{"compound": "Hf2SnSiO8", "space_group": "Cmm2", "method": "DFT-PBE", "longest distance from O to its first shell of neighbours [Å]": 2.113}
{"compound": "AuTe2I", "space_group": "Pmma", "system": "-2% biaxial strain in the (001) plane", "method": "SevenNet-l3i5 (machine-learned potential)", "energy relative to the unstrained cell [meV/atom]": 2.180, "mean in-plane stress, positive in tension [GPa]": -0.525}